Simulation summary

With GGA-PBEsol, we obtain for a nanosheet of ordered Hf<sub>0.5</sub>Ti<sub>0.5</sub>VO<sub>4</sub> (remark: doubtful: the cell and its end members may not have kept one structure) an energy of mixing from TiVO4 and HfVO4 as such sheets of 10.78 meV/atom.